Calculated properties

formula; space group; functional; volume [Å3/atom]
rhombohedral Co2NiPt2; R3m; HSE12; 13.7